According to r2SCAN+U, monoclinic VTiO<sub>4</sub> (C2/m) has a modulus of rigidity of 63 GPa and a tensile modulus of 169 GPa.
According to r2SCAN+DMFT at 600 K with a fixed double counting, tetragonal V<sub>2</sub>Ir<sub>3</sub>O<sub>10</sub> (P4<sub>2</sub>/mnm) (double counting: fixed, bands: r2scan, kelvin: 600) has a magnetic-ion contribution to the states at the poorer edge of the DMFT gap (0 if there is no gap or a wide band sets it) of 0.00 %.